Calculated properties

compound; case; theory; remark; result
Ge-N bond-breaking reaction in wet etching of an oxidized germanium nitride surface (modeled as the cluster GeF3-NH2) by aqueous OH⁻; 3 further explicit waters, etchant at 1 mol/L, associative path; r2SCAN-D4/SMD//B3LYP-D4; "this method missed its lab check; in ωB97M-V/SMD it lies below a neighboring minimum, so is no barrier from that side"; Gibbs energy at 25 °C of the second transition state, where the germanium–oxygen bond forms, referenced to infinitely separated reactants -70.4 kJ/mol
Zr–O bond cleavage by HCl in the zirconium silicate cluster model ZrF3-OSi(OH)3 in aqueous solution; 3 further explicit waters, etchant at 1 mol/L, its parts already together, a path on which the metal first binds the new group; ωB97M-V/SMD//B3LYP-D4; "this method missed its lab check; in ωB97M-V/SMD it lies below a neighboring minimum, so is no barrier from that side; includes the metal's uptake of water; the metal may hold too few waters; forms with a further bridge, which can be much lower, were left out"; ΔG‡(TS2, H transfer) measured from the separated reactants at 25 °C -66.0 kJ/mol